Calculated properties

Crystal & Space group & System & Theory & Remark & Result \\
\hline
tetragonal CoNiGeSi & No. 99 & on the lattice of PtNiGeSi & GGA-PBEsol & - & density of states within about 0.2 eV of the Fermi level 0.594 states/eV per atom; mean Fermi velocity 2.823 10⁵ m/s; largest spin moment on one atom 0.278 μB \\
SnSi2Ge3 & Cc & -1.5% biaxial strain in the (001) plane & r²SCAN & - & volume 23 Å³ per atom \\
triclinic CaFeV₃O₁₀ & No. 2 & - & PBE+U & - & lattice constant a 6.144 Å; lattice constant b 7.330 Å; lattice constant c 9.335 Å \\
trigonal In₃P₂As & No. 156 & -1% biaxial strain in the (0001) plane & LDA & - & energy relative to the unstrained cell 2.539 meV/atom; mean in-plane stress, positive in tension -1.445 GPa \\
tetragonal SnSi₁₁ & No. 115 & +3% biaxial strain in the (001) plane & HSE & - & computed smallest direct gap 0.553 eV \\
cubic lithia & No. 225 & +2.4% biaxial strain in the (110) plane & WC & - & computed smallest direct gap 4.667 eV \\
orthorhombic carborundum & No. 25 & +1.2% biaxial strain in the (010) plane & GGA-PBE & doubtful & energy relative to the unstrained cell 3.669 meV/atom \\
Hf2VN3 & C2/m & - & GGA-PBEsol & - & volume 10 Å³ per atom \\
tetragonal zirconium(IV) sulfide & No. 137 & - & PBE+D3(BJ) & - & energy relative to the Fm-3m structure -54.83 meV/atom \\
rhombohedral Zn₂GaAl₃O₈ & No. 166 & - & WC & - & volume 10 Å³ per atom \\
monoclinic ordered Si₀.₅Ge₂.₅N₄ & No. 6 & +0.8% biaxial strain in the (001) plane & GGA-PBEsol & - & energy relative to the unstrained cell 1.472 meV/atom; mean in-plane stress, positive in tension 2.812 GPa \\
monoclinic Zr₆AlSb & No. 12 & -1% biaxial strain in the (001) plane & GGA-PBEsol & - & longest distance from Sb to its first shell of neighbours 3.196 Å; strain normal to the (001) plane 1.365 % \\